Calculated properties

Formula & Space group & Functional & Bulk modulus B [GPa] \\
\hline
CuSiAsSe & R3m & SevenNet-l3i5 (machine-learned potential) & 56 \\
AgCaSb & P6$_3$mc & PBEsol & 58 \\
SnPb$_3$Te$_4$ & P4/mmm & PBEsol & 45 \\
Mg$_2$KCsAs$_2$ & P4mm & PET-OMat-S+D3(BJ) (machine-learned potential) & 24 \\